Simulation summary

Ni2Si on Si(001), with segregated Bi / r2SCAN / interface energy E_int: 1.28 J/m2
titanium(0001) deposited on ilmenite-structured zinc metatitanate (10−14) / r²SCAN+rVV10 / equilibrium interface separation d_eq: 1.04 Å
junction between gallium nitride and In0.1875Al0.5Ga0.3125N on GaN(0001) / HSE06+SOC (remark: this method failed a lab check: barrier for holes) / valence-band offset (first layer minus the second layer): 0.126 eV
crystalline Zr on amorphous HfSiO4 with 2 O/nm² between them / r²SCAN with HSE06 band edges (remark: a learned potential made the glass; doubtful) / p-type Schottky barrier: 4.818 eV